r²SCAN+D3(BJ) gives Cl substituting for Te in PtSTe (P-3m1) (1 in 8) a length of lattice vector a of 3.759 angstrom, a c-axis lattice parameter of 10.46 angstrom, a mean dopant-site bond length (CN = 3) of 2.637 angstrom and a ΔV/V (per-atom volumes) of 2.219 %. GGA-PBE predicts that a (0001) film of Si3N4 (about 7 Å thick) has a length of lattice vector a of 7.686 angstrom, a ⟨d_NN⟩ of 1.688 angstrom and a height difference Δz between the highest and lowest atoms of 6.398 angstrom. GGA-PBE predicts that the point defect Si_P in GaAlNP (Pmm2) (substitution level 1/8) has a length of lattice vector a of 3.431 angstrom, a b-axis lattice constant of 3.597 angstrom, a c-axis lattice parameter of 5.060 angstrom, a mean dopant-site bond length (CN = 4) of 2.376 angstrom and a ΔV/V (per-atom volumes) of 0.668 %. GGA-PBEsol predicts that PdPtGe (Cm) has a length of lattice vector a of 6.654 angstrom, a b-axis lattice constant of 11.44 angstrom and a c-axis lattice parameter of 3.537 angstrom. GGA-PBEsol predicts that BaSrZrTiO6 (P4_2/m) has a length of lattice vector a of 5.705 angstrom and a c-axis lattice parameter of 8.088 angstrom. GGA-PBE predicts that Pb2ZrTiO6 (Amm2) has a length of lattice vector a of 4.013 angstrom, a b-axis lattice constant of 8.007 angstrom and a c-axis lattice parameter of 8.934 angstrom. r²SCAN predicts that CuIn5Se8 (I-4m2) has a length of lattice vector a of 7.966 angstrom and a c-axis lattice parameter of 11.27 angstrom. GGA-PBE predicts that LiAlS2 (P3m1) has a length of lattice vector a of 3.795 angstrom and a c-axis lattice parameter of 6.483 angstrom.